Calculated properties

Q: What does HSE06 hybrid DFT give for PtO2F (C2221) (remark: doubtful: it relaxed to a cell whose proportions differ from the given one's by over 8%)?
A: The energy of formation is -0.27 eV per atom.

Task: estimate the r²SCAN+D3(BJ) result for C8H6S2 (P21/c) (+1.5% uniaxial strain along [001]) (remark: doubtful).
Answer: mean electron mass 2.84 electron masses

Task: estimate the TASK result for HP1-silicon disulfide.
Answer: calculated smallest direct gap 4.628 eV

Task: estimate the DFT (PBEsol) result for GaAl3P2As2 (Amm2) (-2.4% biaxial strain in the (010) plane).
Answer: volume 20.9 Å³ per atom

Task: estimate the DFT (PBEsol) result for Hf2SiNi4Ge4 (Immm).
Answer: volume 14.6 Å³ per atom

Q: What does PBEsol+DMFT give for ordered Ba0.5Sr0.5RuO3 (Imm2) (-0.75% uniaxial strain along [001])?
A: The largest lasting moment of a d shell in the paramagnet is 1.126 μB, the largest instantaneous moment of a d shell is 1.815 μB and the mass enhancement of the quasiparticles is 2.368.

Q: What does r²SCAN+D3(BJ) give for carbon dioxide (P42/mnm) (remark: doubtful)?
A: The hole mass (harmonic mean over directions) is 3.453 m_e.

Q: What does PET-OMAD-S+D3(BJ) (machine-learned potential) give for MgZn5S3Te3 (P3m1) (remark: without LO-TO splitting)?
A: The top optical phonon is 374 cm⁻¹.